First-principles data

Crystal & Symmetry & System & Theory & Work function [eV] \\
\hline
La2SnTe & C2/c & (001) face & r2SCAN+rVV10 & 3.63 \\
CrIr3 & Pm-3m & (110) surface & r2SCAN & 4.75 \\
ZrMn2 & P63/mmc & (11-22) surface & r2SCAN & 3.88 \\
LaNiIn4 & Cmcm & (130) face, nonmagnetic calculation & r2SCAN & 4.12 \\